Calculated properties

Within r²SCAN + T-matrix and Boltzmann transport, Cr on Si's site in 4H-SiC in P63mc (4H polytype, hexagonal (h) Si site, neutral, 2 unpaired electrons, 1e20 defects/cm³, 300 K, relaxation-time approximation) (remark: this method missed its lab check; leaves out scattering by the defect's spin or reorientation) is found to have a vibrational frequency below which modes carry 50% of the phonon heat flux of 3.4 THz and a phonon MFP Λ at κ_cum/κL = 50% of 1200 nm.